With DFT (r2SCAN), we obtain for N replacing O, plus added H, near the interface of an amorphous Al2O3 layer on amorphous InGaZnO4 (a-InGaZnO4 side of interface 2, d = 6.6 Å) (remark: one site in one model; includes a wider rearrangement of the stack; its depth differs with its charge; not checked against measurements) a binding energy (positive if bound) relative to a free H atom (charge +1 before and after) of 4.12 eV.
Calculations on a C atom (in C12H34HfN4; bonded to 3 H and N; C-N 1.48 Å; one of 3 alike) of reacted Hf(NEtMe)4 (turned into C12H34HfN4 (with H2 from the slab, on O)) on (101) surface of α-cristobalite SiO2 with a single-silanol density of 4.9 nm⁻² (adsorbed at a surface density of 0.61 × 10¹⁴ per cm²) with r2SCAN ΔSCF on r2SCAN+rVV10 geometries (remark: not checked against measurements; other products may be lower) yield a core-level C 1s binding-energy shift (relative to C bonded to 3 H and N in gaseous Hf(NEtMe)4, a mean over 4 such atoms) of 0.64 eV, an initial-state part of the C 1s shift (relative to C bonded to 3 H and N in gaseous Hf(NEtMe)4, a mean over 4 such atoms) of 1.17 eV and a final-state (screening) part of the C 1s shift (relative to C bonded to 3 H and N in gaseous Hf(NEtMe)4, a mean over 4 such atoms) of -0.53 eV.
Calculations on the reaction P=O + HCl → P(Cl)-OH of one molecule with one P=O bond in phosphosilicate glass with one P to eight Si (modelled as Si32P4O74) (at one 1.45 Å bond picked as typical, with the attacked P bonded to O at 1.45, O at 1.57, O at 1.58 and O at 1.58 Å, and the double bond's O to 1 P, before the molecule comes) with r2SCAN+rVV10 (remark: the glass is a bond-switching model) yield a Bader charge of the attacked P of 3.74 e and a Bader charge of the double bond's O of -1.45 e.
With PBEsol on r2SCAN geometries, we obtain for a rhodium substitutional on nickel (RhNi) in Ni2Si (Pnma, No. 62) (most stable of the symmetry-inequivalent sites) (remark: not checked against measurements) a solution energy (against bulk Rh and bulk Ni) of -0.26 eV.
Calculations on B bound to the Al vacancy in AlMo3 (Pm-3n, No. 223) (B coordinated by 12 Mo, vacancy formation energy included, B from B2H6 releasing H2, removed Al referenced to elemental Al) with DFT (r2SCAN) (remark: not checked against measurements) yield a solution energy (without zero-point energy) of 1.99 eV and a solution energy (with zero-point energy) of 1.59 eV.
Calculations on Sc(N(CH3)2) adsorbed on Sc/Si-terminated ScSi(010) (axes c < a < b) with rev-vdW-DF2 yield a shortest bond from adsorbate Sc to surface Si of 2.60 Å, a shortest bond from adsorbate Sc to surface Sc of 3.19 Å, a shortest bond from adsorbate N to surface Sc of 2.28 Å, a Sc-N bond length within the adsorbate of 2.15 Å and a C-N bond length within the adsorbate of 1.47 Å.
Calculations on the elementary step MoBr4* + Si* ⟶ MoBr3* + SiBr* on Si-precovered Mo(110) at 10.7 Si per nm² (lateral cell area: 1.12 nm²) with rev-vdW-DF2 (remark: this method missed its lab check on clean surfaces' barriers; the clean surface was searched harder than the layer; the clean surface's value is doubtful) yield an energy of the transition state less that on the clean surface, both relative to the gas of 2.96 eV.
Calculations on the tin-copper pair (Sn_Hf–Cu_i) in monoclinic HfO2 (P21/c, No. 14) (in the q = -1 charge state) with DFT (r2SCAN) (remark: such values missed their lab check) yield an initial-state O 1s binding-energy shift from the perfect crystal (one atom 3.1 Å from the defect's centre, the lower in value of 2 sorts there) of -0.26 eV, an initial-state O 1s binding-energy shift from the perfect crystal (one atom 3.1 Å from the defect's centre, the higher in value of 2 sorts there) of -0.07 eV, an initial-state O 1s binding-energy shift from the perfect crystal (one atom 3.3 Å from the defect's centre) of -0.33 eV, an initial-state O 1s binding-energy shift from the perfect crystal (one atom 3.5 Å from the defect's centre) of -0.22 eV, an initial-state O 1s binding-energy shift from the perfect crystal (one atom 4.2 Å from the defect's centre) of -0.45 eV and an initial-state O 1s binding-energy shift from the perfect crystal (one atom 4.5 Å from the defect's centre) of -0.37 eV.
Calculations on the reaction CrO2Cl2 + (CH3)2NNH2 → CrO2(CH3N(CH3)NH)Cl + HCl in the gas phase with ωB97X-D3(BJ) yield an activation entropy at 298 K and 1 bar (from separated reactants, singlet path) of -191.1 J/(mol K) and a zero-point contribution to the activation enthalpy (from separated reactants, singlet path) of 1.2 kJ/mol.
Calculations on an ordered monolayer of the phosphonic acid C4H11O3P (R-PO(OH)2 → RPO3* + H2, R = butyl) on bare Ta(110) surface (molecular coverage 3.72 nm⁻², 2 per periodic cell) with rev-vdW-DF2 (remark: this kind of calculation missed its lab check; such tilts were far too large) yield a mean tilt of the tails from the surface normal of 57.5 degrees.
With HISS, we obtain for a near-interface Si dangling bond with three C neighbours in SiO2 on the polar 4H-SiC surfaces (0.8 Å into the 4H-SiC from interface 1, the Si face, (0001), of 4H-SiC against SiO2, total charge 0, reaction: among the atoms of Si-H + H2S, a step that breaks Si-H and S-H and forms Si-H, Si-S and O-H) (remark: one path at one site in one model; a more direct path may be much lower; not checked against measurements) a forward barrier of 1.66 eV and a reverse barrier of 0.62 eV.
Calculations on an O atom (bonded to 1 In and 3 Zn; 2.84 Å from the defect) at an O vacancy (charge +2; the missing O was bonded to 1 In and 3 Zn; nearest metals Zn at 2.0 Å, Zn at 2.0 Å, In at 2.4 Å, Zn at 2.5 Å and Zn at 2.9 Å) in amorphous 1:3:6 indium-gallium-zinc oxide with HSE06 on r2SCAN geometries (remark: such values missed their lab check; a learned potential made the glass) yield a quadrupole coupling C_Q of ¹⁷O of -3.33 MHz.
Calculations on Mg on In's site in zinc-blende InP (F-43m) (in its lowest form at each charge) with DFT (r2SCAN) yield an isotropic principal value of the elastic dipole (positive if it expands the crystal) (charge -1, Fermi level at the valence band top) of -1.4 eV.
Calculations on CH3OH* on dmbd-precovered Ru(10-15) (1.2 dmbd/nm²) (1.69 nm² cell, dmbd: 2,3-dimethylbutadiene) with r2SCAN+rVV10//rev-vdW-DF2 (remark: the same calculation in rev-vdW-DF2 missed its lab check on clean surfaces) yield an adsorption energy (negative if bound) of -1.10 eV.
Calculations on randomly distributed Ag_Cu substitutional defects in Cu (Fm-3m, No. 225) (concentration of 12.0 per 100 host sites) with r2SCAN on PBEsol geometries yield a rough share of the projected density of states at the Fermi level (on Cu) of 90 % and a rough share of the projected density of states at the Fermi level (on Ag) of 10 %.
Calculations on Si-Si bond cleavage in SiF3-SiH2PH2 by HF2⁻ in aqueous solution (P-doped Si cluster model) (3 additional explicit water molecules, 1 M etchant, associative mechanism) with DLPNO-CCSD(T)/CBS//B3LYP-D4 plus ωB97M-V/SMD solvation (remark: this method missed its lab check; in ωB97M-V/SMD it lies below a neighboring minimum, so is no barrier from that side) yield a Gibbs energy of the fourth transition state relative to the separated reactants (2 H transfers, 25 °C) of 22.3 kJ/mol.